Calculations on C on As's site next to O on As's site in zinc-blende AlAs [F-43m] (charge 0, Cs symmetry) with HSE06 at r2SCAN's lattice (remark: further local modes may be missing) yield a shortest C–Al bond length at the defect (64-site supercell, single k-point) of 1.955 Å and a mean bond length d_O–Al from the defect O to its 3 nearest Al atoms (64-atom host supercell, 1×1×1 k-mesh) of 1.933 Å.